DFT results

r²SCAN run on Mn2 Ni5 Si1 (Pbam, No. 55) finished: net spin moment = 1.26 Bohr magnetons per atom
r²SCAN run on half-Heusler HoAuPb (remark: 4f moments left out) finished: net spin moment = 0.00 Bohr magnetons per atom
r2SCAN+U run on Li12Fe4SbO3(HPO4)3(PO4)4(OH) (P1) (remark: the magnetic order is undecided) finished: net spin moment = 0.00 Bohr magnetons per atom
HSEsol run on Pb7MgSn24Te32 (R3m) finished: net spin moment = 0.00 Bohr magnetons per atom
r²SCAN run on CaZrPd2 (Fm-3m) finished: net spin moment = 0.00 Bohr magnetons per atom
r²SCAN run on CuHf6N4 (R-3m) finished: net spin moment = 0.00 Bohr magnetons per atom
r2SCAN+rVV10 run on Cd2 S4 Si1 (I-42m, No. 121) finished: net spin moment = 0.00 Bohr magnetons per atom
r²SCAN run on Ba1 Li2 S4 Si1 (I-42m, No. 121) finished: net spin moment = 0.00 Bohr magnetons per atom
r2SCANh run on Ag24 P7 Sb1 Se32 (Cm, No. 8) finished: net spin moment = 0.00 Bohr magnetons per atom
r²SCAN run on BaY2O4 (Pnma) finished: net spin moment = 0.00 Bohr magnetons per atom
r2SCAN+rVV10 run on S2 V1 (P63/mmc, No. 194) (remark: the magnetic order is undecided) finished: net spin moment = 0.31 Bohr magnetons per atom
r2SCANh run on SrMn2P2 (I4/mmm) finished: net spin moment = 0.00 Bohr magnetons per atom